DFT results

bare Pnma-NiSi(010) (shortest cell edge along b), surface Si atom (bonded to 4 Ni and Si, and to Br of the adsorbate; 0.1 Å above the adsorbate-free surface's top heavy atom) beside reacted SiBr4 (split into Br3Si (on Ni and Si) and Br (on Si)), coverage = 0.89/nm2 by r²SCAN+rVV10 (remark: the thin slab distorts; the surface is metastable, as it has a lower form; other products may be lower) → d_min(Si–Ni) 2.27 Å, largest bonded Si–Ni distance 2.44 Å, silicon–silicon bond length 2.46 Å, length of the Si-Br bond to the adsorbed species 2.27 Å